PBEsol ΔSCF on r2SCAN geometries predicts that interstitial H next to interstitial N in monoclinic HfO2 in P21/c (charge +2, atom: Hf with 7 O at 2.02 to 2.25 Å, 1 H at 2.38 Å and 1 N at 2.45 Å, 2.4 Å from the defect) (remark: such values missed their lab check, which had only other elements; the frozen core may make Hf's shifts 10 to 20% too large) has a core-level Hf 4f binding-energy shift (relative to the perfect crystal) of 0.68 eV.